First-principles data

At the DFT (PBE) level, Ta2NbN3 [P-62m] (-0.5% biaxial strain in the (0001) plane) shows a (0001) out-of-plane strain of 0.176 %.

According to DFT (PBEsol), NiAs-type TiAs [P63/mmc] (-0.8% biaxial strain in the (0001) plane) has a (0001) out-of-plane strain of 0.910 %.

According to rev-vdW-DF2, Tl2GeCl3I3 [R3m] (-1.5% biaxial strain in the (0001) plane) has a (0001) out-of-plane strain of 0.828 %.

According to DFT (PBEsol), In2GaAlO6 [P-6m2] (+1.2% biaxial strain in the (0001) plane) has a (0001) out-of-plane strain of -1.113 %.

At the DFT (PBEsol) level, SnGeTe2 [R3m] ((0001) plane strained biaxially by +1%) shows a (0001) out-of-plane strain of -1.029 %.

According to DFT (PBEsol), Sn3SiGe5C9 [P31m] ((0001) plane strained biaxially by +2%) has a (0001) out-of-plane strain of -0.581 %.

According to DFT (PBEsol), Ba2BiTaO6 [R-3] ((0001) plane strained biaxially by +1%) has a (0001) out-of-plane strain of -0.955 %.

At the rev-vdW-DF2 level, 1T-TiSe2 ((0001) plane strained biaxially by -0.8%) shows a (0001) out-of-plane strain of 0.510 %.

According to DFT (PBEsol), CoZnO2 [P3m1] ((0001) plane strained biaxially by +2.4%) has a (0001) out-of-plane strain of -3.159 %.

At the DFT (PBEsol) level, Ti2TaAlC2 [P63/mmc] ((0001) plane strained biaxially by -1.2%) shows a (0001) out-of-plane strain of 0.852 %.

According to DFT (PBEsol), In5Ga2PAs6 [R3m] ((0001) plane strained biaxially by +1.5%) has a (0001) out-of-plane strain of -0.847 %.

At the r²SCAN+rVV10 level, Mo2SSeTe2 [P3m1] ((0001) plane strained biaxially by +1%) shows a (0001) out-of-plane strain of -0.476 %.

At the rev-vdW-DF2 level, GeBiSb3Te7 [P3m1] (+2% biaxial strain in the (0001) plane) shows a (0001) out-of-plane strain of -2.174 %.

At the DFT (PBE) level, Ti4C3N [R-3m] ((0001) plane strained biaxially by -2.25%) shows a (0001) out-of-plane strain of 1.160 %.

According to rev-vdW-DF2, WMoSe3Te [P3m1] (-0.8% biaxial strain in the (0001) plane) has a (0001) out-of-plane strain of 0.390 %.

According to DFT (PBEsol), LaYAl2S6 [R32] ((0001) plane strained biaxially by -2.4%) has a (0001) out-of-plane strain of 2.370 %.

At the PBE+D3(BJ) level, WZrS4 [P-6m2] (+1.5% biaxial strain in the (0001) plane) shows a (0001) out-of-plane strain of -0.465 %.

At the DFT (r2SCAN) level, GaAlNAs [R3m] ((0001) plane strained biaxially by +0.75%) shows a (0001) out-of-plane strain of -0.353 %.

At the DFT (r2SCAN) level, CaHgGeSb2 [P-6m2] ((0001) plane strained biaxially by -1.6%) shows a (0001) out-of-plane strain of 4.828 %.

According to rev-vdW-DF2, Mo2SeTe3 [P3m1] (+0.75% biaxial strain in the (0001) plane) has a (0001) out-of-plane strain of -0.370 %.

At the DFT (PBEsol) level, Zn2SeTe [R3m] ((0001) plane strained biaxially by -2.4%) (remark: doubtful) shows a (0001) out-of-plane strain of 1.645 %.

According to rev-vdW-DF2, WMoTe4 [P-6m2] (-1.5% biaxial strain in the (0001) plane) has a (0001) out-of-plane strain of 0.760 %.

At the DFT (LDA) level, Zn2SSe [P3m1] (+1.5% biaxial strain in the (0001) plane) shows a (0001) out-of-plane strain of -0.921 %.

At the DFT (PBEsol) level, BaMo6S8 [R-3] ((0001) plane strained biaxially by +1.6%) shows a (0001) out-of-plane strain of -0.502 %.

At the DFT (PBEsol) level, VMoN2 [P3m1] ((0001) plane strained biaxially by -1.5%) shows a (0001) out-of-plane strain of 0.782 %.

At the DFT (r2SCAN) level, Ga5InN6 [P3m1] ((0001) plane strained biaxially by -1%) shows a (0001) out-of-plane strain of 0.509 %.

At the DFT (PBE) level, Ga2S3 [R-3c] ((0001) plane strained biaxially by +2.4%) shows a (0001) out-of-plane strain of -1.494 %.

According to r²SCAN+D3(BJ), WSeTe [P-3m1] ((0001) plane strained biaxially by +1%) has a (0001) out-of-plane strain of -0.450 %.

According to PBE+D3(BJ), 1T-HfS2 ((0001) plane strained biaxially by +3%) has a (0001) out-of-plane strain of -1.252 %.

According to DFT (PBE), La2PbTiO6 [R-3] ((0001) plane strained biaxially by +1.2%) has a (0001) out-of-plane strain of -0.581 %.

According to DFT (PBE), Hf3Ti4N7 [R-3m] ((0001) plane strained biaxially by +1.6%) has a (0001) out-of-plane strain of -1.236 %.

At the rev-vdW-DF2 level, ZrSnPtSe6 [R3] (+0.8% biaxial strain in the (0001) plane) shows a (0001) out-of-plane strain of -0.970 %.